Simulation summary

crystal	symmetry	case	method	length of the most stretched Cu–Cu bond at 0% shear strain [Å]	length of the most stretched Cu–Cu bond at 1.4% shear strain [Å]	length of the most stretched Cu–Cu bond at 3.5% shear strain [Å]	length of the most stretched Cu–Cu bond at 7% shear strain [Å]	length of the most stretched Cu–Cu bond at 10.5% shear strain [Å]
Cu	Fm-3m	in shear on (111) along [-1-12], other stresses relaxed	DFT (r2SCAN)	2.527	2.534	2.547	2.572	2.603